1. TlGaAl2 [P2/m]: MACE-MPA-0 (machine-learned potential) mixing enthalpy with respect to R-3m GaAl and R-3m TlAl 67.88 meV/atom
2. ordered Ta0.5Nb0.5C [P3m1], Pb_Ta, sublattice concentration 1/9: GGA-PBEsol DOS near EF (about ±0.4 eV) 0.574 states/eV per atom
3. 3R-tungsten disulfide, ultrathin sheet, 3-layer stack: PBE+D3(BJ) nearest-neighbor distance averaged over all atoms 2.409 Å, z_max − z_min of the atomic positions 15.27 Å, average interlayer spacing 6.059 Å
4. PbGe2Si3C6 [P31m]: MACE-MPA-0 (machine-learned potential) Hill-averaged shear modulus GH 100.8 GPa, VRH Young's modulus 252.7 GPa, highest zone-center phonon frequency of the computed cell 733.7 cm^-1, mixing enthalpy with respect to P3m1 GeSiC2 and P3m1 PbSiC2 16.70 meV/atom, Poisson's ratio (Voigt–Reuss–Hill average) 0.254, vL (polycrystal) 7.387 km s⁻¹
5. ordered AlP0.375As0.25Sb0.375 [P3m1], Al_P⁰ (site 3 of 3), 48 atoms per supercell, pure elements as reference: MACE-MPA-0 (machine-learned potential) defect formation energy 2.57 eV
6. B2CSe [R3m]: GGA-PBE a-axis lattice constant 2.964 Å
7. CoFe [P-6m2], (11-20) surface, 8.7 Å film: r2SCAN meta-GGA E_vac − EF 4.09 eV
8. FePt2Hg [P4/mmm], neutral Hg vacancy, 32-atom cell: r2SCAN meta-GGA (remark: doubtful) M_tot per cell 32.13 μB
9. rock-salt hafnium nitride, V_N⁰, 32-atom supercell: GGA-PBE DOS near EF (about ±0.4 eV) 0.320 states/eV per atom
10. arsenic tritelluride (As2Te3) [C2/m], V_Te⁰ (site 1 of 3), 30-atom cell, As-rich growth conditions: DFT-LDA (remark: doubtful: it includes the strain energy of another functional's geometry) defect formation energy 1.56 eV
11. Ga3P2As [P3m1]: PBEsol+D3 calculated Eg (direct) 1.248 eV
12. AlCuNi [Cm], (010) slab, slab thickness = 5.5 Å: GGA-PBE E_vac − EF 4.32 eV